Simulation summary

DFT-r2SCAN predicts that a (110) slab of Sc3AuAl2 (ca. 10 Å thick, outermost aluminum exchanged for gallium) has an electronic density of states near the Fermi level (within about 0.2 eV) of 0.819 states/eV per atom.